First-principles data

With mBJ, we obtain for LiN3 in C2/m a calculated smallest direct gap of 5.081 eV.
Calculations on ScPdCu4 in F-43m with DFT-r2SCAN yield a density of states within about 0.4 eV of the Fermi level of 0.523 states/eV per atom and a highest zone-centre vibration of the computed cell of 339.7 cm⁻¹.
With DFT-PBEsol, we obtain for AlB2P3 in P3m1 (10 GPa) a change in volume of -7.535 %.
With DFT-HSE06, we obtain for Sc2ZnCdSn2 in Amm2 a calculated band gap of 0.00 eV.